1. orthorhombic bismuth tantalate (Pnna), holes: r2SCAN+SOC Seebeck coefficient at 300 K (doping 1e+18 per cm³) 663 μV/K, Seebeck coefficient at 300 K (doping 1e+19 per cm³) 466 μV/K, Seebeck coefficient at 300 K (doping 1e+20 per cm³) 275 μV/K, Seebeck coefficient at 300 K (doping 1e+21 per cm³) 116 μV/K
2. trigonal AgScP2Se6 (P-31c), electrons: r2SCAN+SOC Seebeck coefficient at 300 K (doping 1e+18 per cm³) -713 μV/K, Seebeck coefficient at 300 K (doping 1e+19 per cm³) -514 μV/K, Seebeck coefficient at 300 K (doping 1e+20 per cm³) -315 μV/K, Seebeck coefficient at 300 K (doping 1e+21 per cm³) -117 μV/K
3. tetragonal CuGaSnSe4 (I-4), electrons: HSE06+SOC Seebeck coefficient at 300 K (doping 1e+18 per cm³) -264 μV/K, Seebeck coefficient at 300 K (doping 1e+19 per cm³) -103 μV/K, Seebeck coefficient at 300 K (doping 1e+20 per cm³) -56 μV/K
4. tetragonal YAgSe2 (P-421m), holes: r2SCAN+SOC Seebeck coefficient at 300 K (doping 1e+18 per cm³) 422 μV/K, Seebeck coefficient at 300 K (doping 1e+19 per cm³) 230 μV/K, Seebeck coefficient at 300 K (doping 1e+20 per cm³) 78 μV/K, Seebeck coefficient at 300 K (doping 1e+21 per cm³) 49 μV/K